Simulation summary

formula	space group	case	functional	result
Ni₂PtCoSi₅	Imm2, orthorhombic	+3% biaxial strain in the (001) plane	r²SCAN	D(E) averaged from about 0.2 eV below to about 0.2 eV above EF 0.379 states/eV per atom; ΔE vs. the undeformed cell 12.32 meV atom⁻¹; half-trace of the in-plane stress tensor (compression negative) 5.003 GPa
Cu₂BeSiS₄	Aem2, orthorhombic	-	r²SCAN	configurational energy (I-42m ordering taken as zero) -19.51 meV atom⁻¹
P₂Ir₂O₇	Fd-3m, cubic	-	WC	D(E) averaged from about 0.4 eV below to about 0.4 eV above EF 0.335 states/eV per atom
Al₂In₃B₃P₈	P222, orthorhombic	-	PBEsol	average volume per atom 18 Å^3/atom